formula	case	theory	remark	result
gas-phase dissociation InCl2(OMe)⁻ → InCl2⁻ + OCH3	-	ωB97M-V//ωB97X-D3(BJ)	not checked against measurements	energy of dissociation at 0 K 1.64 eV
amorphous InGaZnO4	O atom (bonded to 2 In and 1 Ga at 1.85 to 2.13 Å), defect-free, quenched sample 7	LAK on r2SCAN geometries	such values missed their lab check; a learned potential made the glass	¹⁷O quadrupolar coupling constant C_Q 4.75 MHz
In-Ga-Zn oxide (amorphous, 1:2:1 metal atomic ratio)	O atom (bonded to 4 Ga at 1.93 to 2.33 Å), melt-quench model no. 1, without defects	HSE06 on r2SCAN geometries	such values missed their lab check; a learned potential made the glass	¹⁷O quadrupolar coupling constant C_Q 3.22 MHz
AlN(0001) with every outermost Al atom capped by NH2 or NH3 in a 3:1 ratio, after MoO2Cl2 reacts at N-H* to give N-MoO2Cl* and HCl	H2 adsorbed, 1.00 nm² of surface per supercell	HSE06-D3(BJ)//r2SCAN+rVV10	not checked against measurements; the polar slab has an unscreened field; the precursor's own reaction is doubtful; the reference surface relaxed to a lower form	energy change on adsorption of the intact molecule (negative if bound) -0.11 eV